DFT results

Task: estimate the DFT-LDA result for MgLaScCd in F-43m.
Answer: atomic volume 25 Å3/atom

Q: What does SCAN+rVV10 give for tetragonal Na2TeO4 in I-42m?
A: The effective mass of electrons is 0.62 m0.

Q: What does PET-OMat-S (machine-learned potential) give for cubic beryllium cadmium sulfide Be3CdS4 in P-43m?
A: The E_mix (ref. CdS and BeS, both F-43m) is 111.9 meV atom⁻¹.

Q: What does PET-MAD-S 1.6 (machine-learned potential) give for monoclinic InAl2AsPSb in C2?
A: The longitudinal sound speed in the polycrystalline material is 4.908 km s⁻¹, the speed of sound (shear waves, polycrystal) is 2.706 km s⁻¹ and the elastic Debye temperature θD is 304.1 K.